Simulation summary

## reaction Ru(C2H5)Cp(CO)2* → Ru(C2H4)Cp(CO)2* + H* on Ru(0001) precovered with 10.1 H per nm², 1.59 nm² surface supercell
optB88-vdW//rev-vdW-DF2 results
remark: the same calculation in rev-vdW-DF2 missed its lab check on clean surfaces' barriers; the search may have missed a lower arrangement of the layer
ETS − EIS, with the adsorbed reactant as initial state: 0.92 eV
Ea,app (from the gas-phase reactant): -1.46 eV
ΔETS relative to the clean surface (gas-phase reference for both): 0.42 eV

## fcc rhodium bicrystal with a Σ3 [11̄0] asymmetric tilt boundary joining (11 11 1̄) and (115) planes
DFT (PBEsol) results
remark: not checked against measurements; the cut leaves faces that lie above the crystal's plain ones
work of separation into two free surfaces: 5.07 J m⁻²

## Mo(110) with a (2×1) array of threefold-coordinated O adatoms at a coverage of 0.5 ML, aniline adsorbed, surface cell area 1.12 nm², p = 10 Pa
transition-state theory on r2SCAN+rVV10 results
remark: not checked against measurements
base-10 logarithm of the equilibrium fractional coverage of the intact adsorbate at 250 °C, without reactions: -1.5

## a-SiO₂ (4.1 OH/nm²), bis(ethylbenzene)molybdenum adsorbed on a full inhibitor layer of (dimethylamino)trimethylsilane (bound by SiMe3(NMe2) + H* → SiC3H9* + C2H7N; 2.8 per nm²), surface cell area 1.45 nm², p = 10 Pa
transition-state theory on HSE06-D3(BJ)//r2SCAN+rVV10 results
remark: not checked against measurements; one patch of a glass that a learned potential made; the slab has a lower form; with estimated vibrations
base-10 logarithm of the equilibrium fractional coverage of the intact adsorbate at 250 °C, without reactions: -8.1